DFT results

- Fe3NiSi (P213), +2.4% biaxial strain in the (001) plane: SevenNet-l3i5 (machine-learned potential) volume per atom 11.6 Å3/atom
- MgAg₂La (#225): DFT-PBE volume per atom 24.0 Å3/atom